Computed values

| compound | theory | result |
|---|---|---|
| Σ3 coincidence site lattice (CSL) boundary on the (111) plane of Cu | PET-MAD (a learned potential) | grain boundary energy (GBE) 0.0263 J/m²; excess volume per unit grain boundary area 0.00511 Å |
| Σ = 13 (510) boundary in molybdenum | DFT-r2SCAN | grain boundary energy (GBE) 1.95 J/m²; excess volume per unit grain boundary area 0.236 Å; resistance-area product 0.5757 fΩ m² |
| Ir Σ9(221) grain boundary | DFT-r2SCAN | grain boundary energy (GBE) 1.27 J/m²; excess volume per unit grain boundary area 0.300 Å; resistance-area product 0.6218 fΩ m² |